Computed values

We ran rev-vdW-DF2 on an ordered monolayer of the thiol C12H26S (R-SH → RS* + H*, R = dodecyl, H* on a surface anion) on pristine (001) facet of monoclinic-phase HfO₂ (remark: not checked against measurements; a small difference, which magnifies errors; at one density or more, includes a rearrangement of the surface) and found that its reaction energy per added molecule (on going from 2.53 to 3.79 per nm², negative if favourable) is -2.5 eV.
When an interstitial C atom (Cᵢ) in monoclinic zirconia (charge state +3, total spin 1/2, approximate point group C1) is calculated with HSE (remark: this charge is never the stable one), the net spin on all the C atoms is 0.59 electrons, the net spin on all the O atoms is 0.36 electrons and the net spin on all the Zr atoms is 0.05 electrons.
When Cr incorporated on the Si sublattice (Cr_Si) in 4H-silicon carbide (4H host, +1 charge state, spin-1/2 center at the silicon h site, symmetry close to C1) is calculated with r²SCAN on HSE06 geometries, the net spin on all the C atoms is -0.24 electrons, the net spin on all the Cr atoms is 1.17 electrons and the net spin on all the Si atoms is 0.07 electrons.
We ran RPBE at r²SCAN's lattice on the N–H complex (N_Si–Hᵢ) in silicon-I (charge 0, C3v symmetry, local vibrational mode: the 3rd highest of 3, a bend or wag of H across its bond to Si, 2-fold degenerate) and found that its harmonic wavenumber (64-site cell, one k-point) is 595 cm-1.
We ran ωB97M-V/SMD//B3LYP-D4 with no outer waters on [Co(CH₅N)(H₂O)₅]²⁺ dissolved in water (octahedral, quartet, ligand bound by 1 amine N; ligand, in any protonation state: methylamine) and found that its intrinsic atomic orbital charge on Co is 1.42 e, its intrinsic atomic orbital charge on the methylamine ligand is 0.14 e, its mean intrinsic atomic orbital charge per water ligand is 0.09 e, its intrinsic atomic orbital charge on the most positive H is 0.435 e and its spin population on Co is 2.79.
We ran HSE on self-trapped holes (a peroxide at charge +2) in amorphous In-Ga-Zn oxide (In:Ga:Zn = 2:1:3) (on atoms within a few Å of an O site at the top of the valence band, originally bonded to Zn at 1.89 Å, Zn at 1.92 Å, Zn at 1.96 Å, In at 2.11 Å) (remark: a learned potential made the glass; not checked against measurements, and a related check on crystals missed; a single hole may be bound too weakly; one site in one model) and found that its effective correlation energy U is -1.26 eV.
When the aqueous cleavage of the Ga-O bond of Ga(OH)2(H2O)-OZn(OH)(H2O)2 (a cluster model of an oxide of In, Ga, Zn or Sn, such as IGZO or ITO) by OH⁻ (3 additional explicit water molecules, 1 M etchant, hydrolysis) is calculated with r²SCAN-D4/SMD//B3LYP-D4 (remark: this method missed its lab check; includes the metal's uptake of water; the metal may hold too few waters; forms with a further bridge, which can be much lower, were left out), the Gibbs energy of the reactant complex relative to the separated reactants (25 °C) is -36.5 kJ/mol, the Gibbs energy of the transition state relative to the separated reactants (Ga-O breaks, 25 °C) is -0.3 kJ/mol and the Gibbs energy of the product complex relative to the separated reactants (25 °C) is -28.7 kJ/mol.
We ran ωB97M-V//r²SCAN+rVV10 on the reaction InBr3* → In vacancy + InBr3(g) at a top In atom (originally bonded to 3 O and 3 F) on F-covered bixbyite In₂O₃(111) with 3.4 F atoms per nm² (1.78 nm² surface cell) (remark: not checked against measurements; a state may be metastable) and found that its desorption energy of the etch product is 5.66 eV.
When SiH₂Cl₂ on clean C54-TiSi₂(001) (non-dissociative adsorption, θ = 0.64 nm⁻²) is calculated with r²SCAN+rVV10 (remark: the thin slab distorts; the surface is metastable, as it has a lower form; at best metastable, as a reacted form is lower in r2SCAN+rVV10), the net Bader charge on the adsorbate is -0.85 e and the work function change on adsorption is 0.74 eV.
We ran HSE06 on r²SCAN+rVV10 geometries on layered hexagonal Al₀.₇₅Sc₀.₂₅N with Ge donors on 12.5% of the cation sublattice and compensating metal-site vacancies on 4.17% of it, flat layers imposed (σ = 0, single SQS configuration, Al₂₈Sc₁₂Ge₆N₄₈) (remark: this method missed its lab check) and found that its theoretical band gap (counting any defect levels) is 3.35 eV.
When an In atom (with a share of the trapped electrons; neighbours O at 2.17, 2.19, 2.28, 2.28 and 2.41 Å; nearest metal Zn at 2.83 Å; 2.04 Å from the defect) at an O vacancy (charge 0; the missing O was bonded to 2 In and 3 Zn; nearest metals Zn at 2.0 Å, In at 2.0 Å, Zn at 2.1 Å, In at 2.2 Å and Zn at 2.5 Å) in amorphous In-Zn oxide (In:Zn = 1:2) is calculated with r²SCAN (remark: a learned potential made the glass; it may ionize in a larger cell), the gain of s electrons in the atom's sphere (relative to the same atom without the defect) is 0.12.
We ran r²SCAN-D4//ωB97X-D3(BJ) on the gas-phase dissociative ionization e⁻ + Ni(CO)3(thf) → Ni(CO)3⁺ + THF + 2 e⁻ (thf: tetrahydrofuran) (remark: not checked against measurements; the double hybrid and the other functionals disagree) and found that its thermochemical threshold energy at 0 K is 9.23 eV.